formula & space group & system & functional & density of states within about 0.2 eV of the Fermi level [states/eV per atom] & spin polarisation near the Fermi level [%] & largest spin moment on one atom [μB] \\
\hline
FePd3Au & C2/c & (001) surface, 4.5 Å film & PBEsol & 0.813 & -64.00 & 3.374 \\